Simulation summary

orthorhombic SrH2(001) covered by hexagonal C(0001) by r2SCAN+rVV10 → minimum distance across the interface d_min 3.00 Å, interface dipole -0.105 eV